According to PBEsol, Sn2Mg2GeO8 in C2 has an alloy formation enthalpy from the C2/m parent compounds Mg2Ge3O8 and Mg2Sn3O8 of 15.94 meV per atom.